Computed values

At the rVV10 level, a film, in (001) orientation, of PbS (about 12 Å thick, with Cd for the outermost Pb) shows a valence band maximum below the vacuum level of 5.07 eV.
According to revPBE+D3, a (112̄0)-oriented InGaZnO₄ surface (space group R3m) (6.6 Å film) has a valence band maximum below the vacuum level of 6.16 eV.
At the HSE06 level, a (112̄0)-oriented Cd₄SSeTe₂ surface (space group R3m) (8.8 Å film) shows a valence band maximum below the vacuum level of 6.03 eV.
At the LDA level, a (112̄0)-oriented CdHg₂Te₃ surface (space group P3m1) (9.2 Å film) shows a valence band maximum below the vacuum level of 5.32 eV.
At the PW91 level, an isolated sheet of MoS₂ (under +1.5% of biaxial strain in its plane) shows a valence band maximum below the vacuum level of 5.94 eV.
At the LDA level, an isolated sheet of SnBiSbTe₄ (space group R3m) (1 layer) (remark: doubtful) shows a valence band maximum below the vacuum level of 4.50 eV.
According to PBEsol, a (112̄0)-oriented Ca₂NI surface (space group R3̄m) (5.6 Å film) has a valence band maximum below the vacuum level of 3.20 eV.
According to PBEsol, the (010) surface of Sb4S3Te3 (space group C2/m) (8.2 Å film) has a valence band maximum below the vacuum level of 4.69 eV.
At the LDA level, a sheet of Sn2SiGeSe6S2 shows a valence band maximum below the vacuum level of 6.16 eV.
At the WC level, a (112̄0)-oriented CsRbF₂ surface (space group R3̄m) (4.2 Å film) shows a valence band maximum below the vacuum level of 5.15 eV.
According to PBEsol, a (112̄0)-oriented Tl₃Br₂I surface (space group P6̄m2) (9.1 Å film) has a valence band maximum below the vacuum level of 5.14 eV.
At the HSEsol level, an isolated sheet of In₂SeS (remark: doubtful) shows a valence band maximum below the vacuum level of 6.53 eV.
According to PBE, a (100)-oriented SnSiO₄ surface (space group C2) (10.0 Å film) has a valence band maximum below the vacuum level of 6.92 eV.
At the PBE+D3(BJ) level, the (001) face of stishovite (SiO₂) (space group P4₂/mnm) (4.0 Å film) shows a valence band maximum below the vacuum level of 6.94 eV. In the lab, SiO2 (amorphous) shows an ionisation energy of 9.4 eV.
According to HSE06@PBE, the (11-20) surface of InAlPSb (space group R3m) (8.6 Å film) has a valence band maximum below the vacuum level of 5.39 eV.
At the r2SCAN level, a (101̄0)-oriented AlN surface (13.5 Å film) shows a valence band maximum below the vacuum level of 5.84 eV. In the lab, AlN (P63mc) shows an ionisation energy of 9.5 eV (air-exposed epitaxial film, unchanged after sputter and anneal, synchrotron ARUPS).